{"formula": "H atom loss from gas-phase IrHF⁻ to give IrF⁻", "xc": "ωB97M-V//ωB97X-D3(BJ)", "remark": "not checked against measurements", "dissociation energy at 0 K [eV]": 3.81}
{"formula": "the gas-phase dissociation AlF2Br⁺ → AlFBr + F⁺", "xc": "ωB97M-V//ωB97X-D3(BJ)", "remark": "not checked against measurements", "dissociation energy at 0 K [eV]": 12.80}
{"formula": "gas-phase dissociation SnCl3(NMe2)⁻ → SnCl2(NMe2) + Cl⁻", "xc": "ωB97M-V//ωB97X-D3(BJ)", "remark": "not checked against measurements", "dissociation energy at 0 K [eV]": 1.70}
{"formula": "the gas-phase dissociation NbCl3⁻ → NbCl2⁻ + Cl", "xc": "ωB97M-V//ωB97X-D3(BJ)", "remark": "not checked against measurements; a ground state's spin is unsure", "dissociation energy at 0 K [eV]": 5.02}
{"formula": "the gas-phase dissociation ZnCl(O2CH)⁻ → Zn(O2CH) + Cl⁻", "xc": "ωB97M-V//ωB97X-D3(BJ)", "remark": "not checked against measurements", "dissociation energy at 0 K [eV]": 1.79}
{"formula": "gas-phase dissociation Ni(MeCp)⁻ → Ni⁻ + MeCp", "xc": "ωB97M-V//ωB97X-D3(BJ)", "remark": "not checked against measurements; a ground state's spin is unsure", "dissociation energy at 0 K [eV]": 2.34}
{"formula": "gas-phase fragmentation of the MoCl2(NH2)⁻ anion to MoCl2⁻ and neutral NH2", "xc": "ωB97M-V//ωB97X-D3(BJ)", "remark": "not checked against measurements", "dissociation energy at 0 K [eV]": 2.84}
{"formula": "Cl atom loss from gas-phase ZrCl2I⁻ to give ZrClI⁻", "xc": "ωB97M-V//ωB97X-D3(BJ)", "remark": "not checked against measurements; a ground state's spin is unsure", "dissociation energy at 0 K [eV]": 5.18}
{"formula": "gas-phase dissociation ZnCl2(NMe3)⁻ → ZnCl2⁻ + NMe3", "xc": "ωB97M-V//ωB97X-D3(BJ)", "remark": "not checked against measurements", "dissociation energy at 0 K [eV]": 0.41}
{"formula": "gas-phase dissociation SiH3(OMe)⁺ → SiH3 + OCH3⁺ (rearranged)", "xc": "ωB97M-V//ωB97X-D3(BJ)", "remark": "not checked against measurements", "dissociation energy at 0 K [eV]": 1.77}
{"formula": "AuCl⁺ formation from gaseous AuCl2⁺ by neutral loss of Cl", "xc": "ωB97M-V//ωB97X-D3(BJ)", "remark": "not checked against measurements; a ground state's spin is unsure", "dissociation energy at 0 K [eV]": 1.80}
{"formula": "gas-phase dissociation GeH3(SiMe3)⁺ → GeH2(SiMe3)⁺ + H", "xc": "ωB97M-V//ωB97X-D3(BJ)", "remark": "not checked against measurements", "dissociation energy at 0 K [eV]": 1.79}
{"formula": "gas-phase dissociation AuMe(PF3)⁻ → Au(PF3)⁻ + CH3", "xc": "ωB97M-V//ωB97X-D3(BJ)", "remark": "not checked against measurements", "dissociation energy at 0 K [eV]": 1.88}
{"formula": "gas-phase bond cleavage in SnBr3I⁻ yielding SnBr2I + Br⁻", "xc": "ωB97M-V//ωB97X-D3(BJ)", "remark": "not checked against measurements", "dissociation energy at 0 K [eV]": 2.27}
{"formula": "gas-phase dissociation SeCl(OEt)⁺ → Se(OEt) + Cl⁺", "xc": "ωB97M-V//ωB97X-D3(BJ)", "remark": "not checked against measurements", "dissociation energy at 0 K [eV]": 7.07}
{"formula": "the gas-phase dissociation InClI2⁺ → InClI + I⁺", "xc": "ωB97M-V//ωB97X-D3(BJ)", "remark": "not checked against measurements", "dissociation energy at 0 K [eV]": 3.31}
{"formula": "the gas-phase dissociation W(PF3)⁺ → W⁺ + PF3", "xc": "ωB97M-V//ωB97X-D3(BJ)", "remark": "not checked against measurements; includes a large, rough spin-orbit shift", "dissociation energy at 0 K [eV]": 1.66}
{"formula": "CHClI⁻ + F dissociation channel of gas-phase CHFClI⁻ (a loose complex of fragments)", "xc": "ωB97M-V//ωB97X-D3(BJ)", "remark": "not checked against measurements", "dissociation energy at 0 K [eV]": 4.24}
{"formula": "the gas-phase dissociation MnO3Cl⁻ → MnO3 + Cl⁻", "xc": "ωB97M-V//ωB97X-D3(BJ)", "remark": "not checked against measurements; unsure, as CCSD(T) disagrees; the double hybrid and the other functionals disagree", "dissociation energy at 0 K [eV]": 2.64}
{"formula": "gas-phase dissociation Si(CH2tBu)Cl3⁺ → SiCl3⁺ + CH2tBu", "xc": "ωB97M-V//ωB97X-D3(BJ)", "remark": "not checked against measurements", "dissociation energy at 0 K [eV]": 1.89}
{"formula": "gas-phase dissociation GaMe2(NC4H8)⁻ → GaMe2⁻ + NC4H8", "case": "ligand: pyrrolidino", "xc": "ωB97M-V//ωB97X-D3(BJ)", "remark": "not checked against measurements; the ion is at best metastable", "dissociation energy at 0 K [eV]": 2.18}
{"formula": "the gas-phase dissociation GeMe3I⁺ → GeMe2I + CH3⁺", "xc": "ωB97M-V//ωB97X-D3(BJ)", "remark": "not checked against measurements", "dissociation energy at 0 K [eV]": 4.46}
{"formula": "gas-phase dissociation CF2ClCF2Cl⁻ (much stretched) → CF2ClCFCl⁻ (as loosely held pieces) + F", "case": "parent molecule: 1,2-dichlorotetrafluoroethane", "xc": "ωB97M-V//ωB97X-D3(BJ)", "remark": "not checked against measurements", "dissociation energy at 0 K [eV]": 3.12}
{"formula": "gas-phase bond cleavage in CrBr2⁻ yielding CrBr + Br⁻", "xc": "ωB97M-V//ωB97X-D3(BJ)", "remark": "not checked against measurements", "dissociation energy at 0 K [eV]": 2.61}